Computed values

DFT-LDA gives delafossite CoPdO2 in R-3m, No. 166 a density of states within about 0.4 eV of the Fermi energy of 0.307 states/eV per atom.

vdW-DF-C09 gives tetragonal WGeSi in I4mm, No. 107 a density of states within about 0.4 eV of the Fermi energy of 0.193 states/eV per atom.

DFT (PBE) gives rhombohedral NbHf3C4 in R-3m, No. 166 a density of states within about 0.4 eV of the Fermi energy of 0.233 states/eV per atom.

DFT (r2SCAN) predicts that orthorhombic Co2PtSi6 in Immm, No. 71 has a density of states within about 0.4 eV of the Fermi energy of 0.258 states/eV per atom.

optB88-vdW predicts that a neutral Au-on-In antisite defect (4-fold site) in hexagonal In6Au4Rb in P-6m2, No. 187 (simulation box of 33 atoms) (remark: doubtful) has a density of states within about 0.4 eV of the Fermi energy of 0.327 states/eV per atom.

DFT-LDA gives Sb on the Bi site (site 6 of 8) in trigonal Bi8TeSe3 in P3m1, No. 156 (1 of 32 replaced) a density of states within about 0.4 eV of the Fermi energy of 0.444 states/eV per atom.

DFT (PBEsol) predicts that Cd on the In site in tetragonal InPt5P in P4/mmm, No. 123 (1 of 4 replaced) has a density of states within about 0.4 eV of the Fermi energy of 0.255 states/eV per atom.

WC gives B1 InN (remark: doubtful) a density of states within about 0.4 eV of the Fermi energy of 0.031 states/eV per atom.

AM05 predicts that a neutral Ge-on-Si antisite defect (site 2 of 3) in monoclinic Sn2Si3C4Ge in Cm, No. 8 (simulation box of 30 atoms) has a density of states within about 0.4 eV of the Fermi energy of 0.159 states/eV per atom.

DFT (r2SCAN) gives a neutral Ge vacancy (site 2 of 9) in SnGe9 in Cm (30-atom cell) a density of states within about 0.4 eV of the Fermi energy of 0.200 states/eV per atom.

r²SCAN+SOC predicts that N substituting for O (6-fold site) in La2CuO4 in Cmce (12.5% N) has a density of states within about 0.4 eV of the Fermi energy of 0.225 states/eV per atom.

DFT (PBE) gives hexagonal Zr3O in P6_322, No. 182 a density of states within about 0.4 eV of the Fermi energy of 0.704 states/eV per atom.

DFT (r2SCAN) predicts that Ga on the Ge site in monoclinic MoWGeSi3 in Cm, No. 8 (doped with 16.7% gallium) has a density of states within about 0.4 eV of the Fermi energy of 0.178 states/eV per atom.

DFT (PBE) gives a neutral vacancy on the Pt sublattice in cubic PtMnSb in F-43m, No. 216 (simulation box of 24 atoms) a density of states within about 0.4 eV of the Fermi energy of 0.349 states/eV per atom, a degree of spin polarisation around E_F of 48.97 %, a total magnetization of the cell of 32.45 μB and a largest local magnetic moment (spin contribution) of 3.925 μB.

DFT-LDA predicts that hexagonal AgMg14Sb in P-6m2, No. 187 (remark: doubtful: the cell isn't fully relaxed) has a density of states within about 0.4 eV of the Fermi energy of 0.375 states/eV per atom.

DFT (PBE) predicts that orthorhombic Sn4Sr in Cmcm, No. 63 has a density of states within about 0.4 eV of the Fermi energy of 0.479 states/eV per atom.